Simulation summary

CoNi3Cu2Al6 (Amm2), Pb substituting for Al (next to 6 Al, 2 Cu and 6 Ni), 1 in 12
functional: r2SCAN
lattice constant a: 2.901 Å
lattice constant b: 5.960 Å
lattice constant c: 17.33 Å
mean distance from the doped site to its 14 nearest neighbours: 2.790 Å
change in volume per atom: 3.986 %

(10-10) Pd6AlSn2 surface (P-62m, #189), 18.2 Å film
functional: SG4
density of states within about 0.2 eV of the Fermi level: 0.333 states/eV per atom

In3Ga2AlP6 (Pm), neutral In vacancy (site 3 of 3), 24-atom cell
functional: PBEsol
remark: doubtful: the moment doesn't fit the electron count, so bands are partly filled on this k-mesh
net spin moment of the cell: 0.843 μB
largest spin moment on one atom: 0.162 μB

ZrTiVN3 (P3m1, #156), zirconium-site tantalum, 1 in 4
functional: LDA
remark: doubtful: the cells may differ in a second way, such as a distortion that only some of them made, so their differences needn't come from the stated change
density of states within about 0.4 eV of the Fermi level: 0.471 states/eV per atom

strontium orthostannate (P42/ncm, #138), tin-site ruthenium, 1 in 4
functional: optB88-vdW
net spin moment of the cell: 2 μB
largest spin moment on one atom: 1.333 μB

Ba4Rh2AgAuN2 (I4/mmm)
functional: r2SCAN
density of states within about 0.4 eV of the Fermi level: 0.387 states/eV per atom
shear modulus (Hill average): 28.79 GPa
Young's modulus (Hill average): 74.90 GPa
energy of mixing from Ba2RhAgN and Ba2RhAuN in the P4/mmm structure: -0.013 meV/atom
Poisson's ratio (Hill average): 0.301
longitudinal speed of sound in a polycrystal: 3.751 km/s

MnNi3Ga, (110) film, about 8 Å thick (on the ordered crystal's own axes), with Au for the outermost Ni
functional: PBEsol
density of states within about 0.2 eV of the Fermi level: 0.680 states/eV per atom
spin polarisation near the Fermi level: -8.69 %
largest spin moment on one atom: 3.496 μB

LaFI2 (P63/mmc)
functional: HSE06+D3
calculated band gap: 3.76 eV

HfZr2Ga2 (P4/mbm)
functional: PBEsol
lowest optical phonon at the zone centre (negative if imaginary): 76.47 cm⁻¹

RbAmCO5 (P63/mmc, #194), americium-site hafnium, 1 in 6
functional: PBEsol
substitution energy: 1.01 eV

Ta2WCu, (110)-oriented slab, about 9 Å thick, with Pt for the outermost Cu
functional: HISS
work function: 5.13 eV

Ga5Al3P2As6 (Pm, #6), neutral missing gallium atom (site 2 of 5), 32-atom cell
functional: PBEsol
calculated widest gap near the Fermi level: 0.678 eV
calculated gap between filled and empty levels: 0.000 eV